First-principles data

DFT (r2SCAN) predicts that TiPtRhZn [I$\bar{4}$m2, tetragonal] has a calculated band gap of 0.00 eV.